Calculated properties

formula, case, functional, mean Bader charge of Y [e], mean Bader charge of Hf [e], mean Bader charge of O [e]
polar orthorhombic (Pca21) HfO2 with Y on 12.5% of the cation sites and compensating vacancies on 3.12% of the O sites, "(001) film at +2% biaxial strain, one quasi-random Hf28Y4O62 cell", r2SCAN+rVV10, 2.25, 2.72, -1.38